{"formula": "Ni6AgAu", "sg": "P4/mmm, #123", "case": "spin-paired calculation", "xc": "optB86b-vdW", "remark": "doubtful: it includes the strain energy of another functional's geometry", "E − E(FM start) [meV per Ni atom]": 30.64}
{"formula": "K2NiPbO4", "sg": "P2/m", "case": "no spin", "xc": "GAM", "remark": "doubtful: it includes the strain energy of another functional's geometry", "E − E(FM start) [meV per Ni atom]": 787.6}